[r²SCAN+U] BaWF5 (C2/c): volume = 20 Å³ per atom
[r²SCAN] GaMnPdZn (F4̄3m): volume = 14 Å³ per atom
[r²SCAN] Zr2Co2Sn (P4/mbm): volume = 17 Å³ per atom
[r²SCAN] Ag₂Mg₅Sc₄ (P2/m): volume = 22 Å³ per atom